Calculations on monoclinic (P21/c) HfO2 with Al on 6.25% of the cation sites and Nb on 6.25% of the cation sites (clamped to the polar phase's (001) plane at -2% biaxial strain, in its own lowest orientation, one quasi-random Hf28Al2Nb2O64 cell) with r²SCAN (remark: not checked against measurements) yield a calculated band gap E_g (counting any defect levels) of 3.52 eV.
Calculations on polar orthorhombic (Pca21) Hf0.5Zr0.5O2 with Co on 6.25% of the cation sites and compensating vacancies on 3.12% of the O sites (stress-free, one quasi-random Hf15Zr15Co2O62 cell, uniform polarization reversal with oxygen crossing the cation planes, through Pbcm) with HSE06 on r²SCAN+rVV10 geometries yield a calculated band gap E_g (at the transition state) of 3.61 eV.
With HSE06 on r²SCAN+rVV10 geometries, we obtain for Pca2₁ ZrO2 with 6.25% Ti on the cation sites ((001) film, +2% biaxial strain, one Zr30Ti2O64 SQS) (remark: not checked against measurements) a calculated band gap E_g (counting any defect levels) of 4.76 eV.
Calculations on Al,F-codoped polar orthorhombic Hf0.5Zr0.5O2 (Pca2₁) with Al on 12.5% of cation sites and F on 6.25% of anion sites (zero external stress, random alloy modelled by one Hf14Zr14Al4O60F4 SQS) with DFT-LDA (remark: not checked against measurements; a more distorted form of the stress-free polar phase is lower) yield a calculated band gap E_g (counting any defect levels) of 3.99 eV.
With r²SCAN, we obtain for Hf-substituted wurtzite Al0.67Sc0.33N (cation-site fraction 12.5%) with compensating cation vacancies (cation-site fraction 4.17%) (zero external stress, random alloy modelled by one Al24Sc16Hf6N48 SQS) (remark: the same calculation in HSE06 missed its lab check) a calculated band gap E_g (counting any defect levels) of 2.71 eV.
With r²SCAN+rVV10, we obtain for layered hexagonal phase of AlN with germanium on 6.25% of the cation sites and a compensating cation-vacancy concentration of 2.08% of those sites, constrained to stay flat (zero external stress, random alloy modelled by one Al44Ge3N48 SQS) (remark: the same calculation in HSE06 missed its lab check) a calculated band gap E_g (counting any defect levels) of 3.42 eV.
With r²SCAN, we obtain for w-Al0.67Sc0.33N with Be at 18.8% of the metal sites and charge-balancing vacancies at 6.25% of the N sites (zero external stress, random alloy modelled by one Al23Sc16Be9N45 SQS) (remark: the same calculation in HSE06 missed its lab check) a calculated band gap E_g (counting any defect levels) of 2.34 eV.
With r²SCAN+rVV10, we obtain for the 180° ferroelectric domain wall on (110) in tetragonal PbTiO3 (ε_xx = ε_yy = -2%, polar axis along z) (remark: not checked against measurements) a calculated band gap E_g (of a single domain, on the supercell's k-mesh) of 2.08 eV, a calculated band gap E_g (with the walls, on the supercell's k-mesh) of 2.10 eV, a valence band maximum relative to that of a single domain of -0.04 eV and a ΔE_CBM (vs. single domain) of -0.02 eV.
With r²SCAN+rVV10, we obtain for wurtzite Al0.67Sc0.33N alloyed with Y at 8.33% of the cation sites (zero external stress, random alloy modelled by one Al28Sc16Y4N48 SQS) (remark: the same calculation in HSE06 missed its lab check) a calculated band gap E_g (counting any defect levels) of 3.49 eV.
With HSE06 on r²SCAN+rVV10 geometries, we obtain for Hf0.5Zr0.5O2 (polar orthorhombic Pca2₁) doped with Sc on 6.25% of the cation sublattice and charge-balanced by vacancies on 1.56% of O sites ((001) thin film, in-plane biaxial strain +2%, one Hf15Zr15Sc2O63 quasirandom supercell, homogeneous ferroelectric switching with the path passing through the tetragonal polymorph) (remark: the tetragonal structure is distorted) a calculated band gap E_g (at the transition state) of 5.70 eV.
With HSE06 on r²SCAN+rVV10 geometries, we obtain for m-phase ZrO2 (P21/c) with a titanium content of 12.5% of all cations (in-plane lattice fixed to the polar phase's (111) plane at 0% biaxial strain, most stable orientation of this phase, one Zr28Ti4O64 special quasirandom structure) (remark: not checked against measurements; the monoclinic phase is strongly distorted) a calculated band gap E_g (counting any defect levels) of 4.87 eV.
With GGA-PBEsol, we obtain for ZrO2 (polar orthorhombic Pca2₁) doped with Lu on 6.25% of the cation sublattice and charge-balanced by vacancies on 1.56% of O sites ((111) film, +2% biaxial strain, one Zr30Lu2O63 SQS) (remark: not checked against measurements) a calculated band gap E_g (counting any defect levels) of 3.42 eV.
With HSE06 on r²SCAN+rVV10 geometries, we obtain for Y-Ta co-doped Pbcn Hf0.5Zr0.5O2 (6.25 cat.% Y, 6.25 cat.% Ta) (zero external stress, random alloy modelled by one Hf14Zr14Y2Ta2O64 SQS) (remark: not checked against measurements) a calculated band gap E_g (counting any defect levels) of 5.84 eV.
With HSE06 on r²SCAN+rVV10 geometries, we obtain for polar orthorhombic HfO2 whose cation sites are 12.5% Gd and 6.25% Ti, with 3.12% of the O sites vacant to compensate (unstressed, one Hf26Gd4Ti2O62 SQS, +P to −P along the lowest unconstrained path located, 32 f.u. switched) (remark: the polar phase is strongly distorted; 4f levels left out) a calculated band gap E_g (at the transition state) of 4.63 eV.
Calculations on polar orthorhombic (Pca21) HfO2 with Y on 3.12% of the cation sites and F on 1.56% of the anion sites (stress-free, one quasi-random Hf31YO63F cell, uniform polarization reversal through the tetragonal structure) with HSE06 on r²SCAN+rVV10 geometries yield a calculated band gap E_g (at the transition state) of 6.38 eV.
With DFT-LDA, we obtain for Hf0.5Zr0.5O2 (polar orthorhombic Pca2₁) doped with Ga on 12.5% of the cation sublattice and charge-balanced by vacancies on 3.12% of O sites ((111) film, 0% biaxial strain, one Hf14Zr14Ga4O62 SQS) (remark: not checked against measurements) a calculated band gap E_g (counting any defect levels) of 3.78 eV.